First-principles data

formula; space group; method; net spin moment [Bohr magnetons per atom]; measured
ilmenite-type MnNiO3; -; r²SCAN+U; 0.20; saturation moment per atom = 0.14 μB (ilmenite, approximate, per formula unit)
belloite (CuOHCl); -; r²SCAN+U+rVV10; 0.00; -
V2La2N5; No. 1; r²SCAN; 0.00; -
IrTlCl6; No. 166; r²SCAN+rVV10; 0.00; -
Ba2Cu(AsO4)2; P-1; r²SCAN; 0.00; -
CaNb3O8; Cm; r²SCAN; 0.08; -
ScTaCoRu; F-43m; r²SCAN; 0.26; -
Ce5Sb3; No. 193; r²SCAN+rVV10; 0.52; -